Calculations on the oxygen vacancy with 2 added hydrogen atoms near the interface of Al2O3 on As-terminated In0.5Ga0.5As(001) (1.0 Å into amorphous Al2O3 from interface 1, the upper As-terminated In0.5Ga0.5As(001) face against Al2O3) with HSE06 hybrid DFT (remark: one site in one model; includes a wider rearrangement of the stack; not checked against measurements) yield a binding energy (positive if bound) relative to 2 separate atoms of interstitial H 5.0 Å into the amorphous Al2O3 (Fermi level at the VBM of In0.5Ga0.5As) of 0.93 eV, a binding energy (positive if bound) relative to 2 separate atoms of interstitial H 5.0 Å into the amorphous Al2O3 (Fermi level at mid-gap of In0.5Ga0.5As) of 0.41 eV and a binding energy (positive if bound) relative to 2 separate atoms of interstitial H 5.0 Å into the amorphous Al2O3 (Fermi level at the CBM of In0.5Ga0.5As) of -0.11 eV.